ordered Mg0.25Cd0.25Zn0.5S (I-42m, No. 121) by PET-MAD-S 1.6+D3(BJ) (machine-learned potential) -> c44 34.13 GPa, Poisson's ratio from the Hill-averaged bulk and shear moduli 0.342, polycrystalline longitudinal elastic wave velocity vl 5.137 km/s, transverse elastic wave velocity in the polycrystal 2.517 km/s, elastic-constant Debye temperature TD 303.4 K
ZnHg5Se4Te2 (P3m1) by DFT-PBEsol -> c44 12.64 GPa, Poisson's ratio from the Hill-averaged bulk and shear moduli 0.366, polycrystalline longitudinal elastic wave velocity vl 2.950 km/s, transverse elastic wave velocity in the polycrystal 1.356 km/s, elastic-constant Debye temperature TD 147.0 K